Q: What does HSE06 ΔSCF on r2SCAN geometries give for an O atom (neighbours Ga at 1.85 Å (which has 4 O), Zn at 1.96 Å (4 O), In at 2.04 Å (5 O)) in a-InGaZnO4 (low density, 4.75 g/cc) (defect-free, quenched sample 4) (remark: not checked against measurements; a learned potential made the glass)?
A: The ΔEB(O 1s) with respect to the pristine-film O average is -0.49 eV.